r2SCAN+rVV10 predicts that BiMgInCl6 (P-31c) has an elastic constant (C11) of 40.1 GPa, an elastic constant (C12) of 26.6 GPa, an elastic constant (C13) of 15.6 GPa, an elastic constant (C33) of 16.6 GPa, an elastic constant (C44) of 8.1 GPa and an elastic constant (C15) of 4.3 GPa.

r2SCAN+U predicts that triclinic bismuth nickel oxide has an elastic constant (C44) of 79.2 GPa, an elastic constant (C55) of 71.1 GPa, an elastic constant (C66) of 64.6 GPa, an elastic constant (C14) of -5.1 GPa, an elastic constant (C15) of -4.1 GPa and an elastic constant (C16) of -35.2 GPa.

r²SCAN predicts that TiReSi (P-62m) has an elastic constant (C11) of 444 GPa, an elastic constant (C12) of 164 GPa, an elastic constant (C13) of 147 GPa, an elastic constant (C33) of 354 GPa and an elastic constant (C44) of 159 GPa.

r²SCAN predicts that Y3GaOS (P21/m) has an elastic constant (C44) of 38.3 GPa, an elastic constant (C55) of 34.8 GPa, an elastic constant (C66) of 68.5 GPa, an elastic constant (C15) of -3.5 GPa, an elastic constant (C25) of -5.2 GPa and an elastic constant (C35) of -11.4 GPa.

r²SCAN predicts that BaMg2Cu2 (C2/m) has an elastic constant (C44) of 26.8 GPa, an elastic constant (C55) of 16.0 GPa, an elastic constant (C66) of 17.0 GPa, an elastic constant (C15) of -5.4 GPa, an elastic constant (C25) of -1.3 GPa and an elastic constant (C35) of -2.3 GPa.

r2SCAN+rVV10 predicts that Mg3(TeO3)2Cl2 (C2/m) (remark: elastically unstable) has an elastic constant (C11) of 125 GPa, an elastic constant (C12) of 25.9 GPa, an elastic constant (C13) of 31.2 GPa, an elastic constant (C22) of 161 GPa, an elastic constant (C23) of 9.3 GPa and an elastic constant (C33) of 28.3 GPa.

r²SCAN predicts that Ca4MgSi2N6 (Fddd) has an elastic constant (C11) of 275 GPa, an elastic constant (C12) of 42.8 GPa, an elastic constant (C13) of 36.7 GPa, an elastic constant (C22) of 191 GPa, an elastic constant (C23) of 67.0 GPa and an elastic constant (C33) of 205 GPa.

r2SCAN+U gives SrV(AsO4)2 (C2/m) an elastic constant (C11) of 98.2 GPa, an elastic constant (C12) of 48.9 GPa, an elastic constant (C13) of 26.4 GPa, an elastic constant (C22) of 200 GPa, an elastic constant (C23) of 49.1 GPa and an elastic constant (C33) of 104 GPa.